DFT results

PBEsol (partly with r2SCAN force constants) + T-matrix and Boltzmann transport gives the Nb_Si defect in 3C-silicon carbide (F-43m) (defect charge +1, carrier-phonon scattering not included) (remark: the same calculation in r2SCAN missed its lab check on dopants that give free carriers; the defect's scattering is probably a little low; may not be converged in the phonon mesh; from a small supercell, whose images affect the defect strongly) a threshold defect concentration (lowering the lattice thermal conductivity at 300 K by 10%) of 1.9e+18 cm⁻³ and a threshold defect concentration (lowering the lattice thermal conductivity at 300 K by 50%) of 5.1e+19 cm⁻³.